We ran PBEsol on rutile HfO2 (remark: doubtful: it includes the strain energy of another functional's geometry) and found that its energy relative to the Pca21 structure is 32.19 meV/atom.
When baddeleyite (ZrO2) is calculated with PBEsol, the energy relative to the Pca21 structure is -17.37 meV/atom.